Computed values

Task: estimate the HSE06 result for beta-NaCaAlF₆.
Answer: calculated band gap 9.6 eV

Q: What does r²SCAN give for monoclinic Pt8 Re2 Rh1 (space group C2/m, No. 12)?
A: The net magnetic moment μ is 0.0 μ_B/atom.

Q: What does r²SCAN+rVV10 give for orthorhombic Na2 O4 Te1 (space group Pbcn, No. 60)?
A: The density ρ is 4.43 g/cm^3, the energy above the lowest-energy combination of other phases is -17 meV atom⁻¹ and the cohesive energy Ec is 3.92 eV/atom.
Experiment gives it a density of 4.28 g/cm³ (orthorhombic, measured density).

Q: What does r²SCAN+rVV10 give for orthorhombic Si2 Te1 (space group Cmcm, No. 63)?
A: The average volume per atom is 26 Å³ per atom.